Computed values

With r2SCAN+rVV10, we obtain for Br6 In1 K2 Rb3 [C2/m] a density-of-states mass of conduction electrons of 1.4 m_0, a N$_C$ (300 K) of 4.1e+19 per cm³, a splitting between the lowest and second-lowest conduction bands of 0.45 eV, an effective mass of holes of 6.8 m_0, a valence-band density-of-states effective mass of 9.2 m_0 and a valence-band effective DOS at room temperature of 7e+20 per cm³.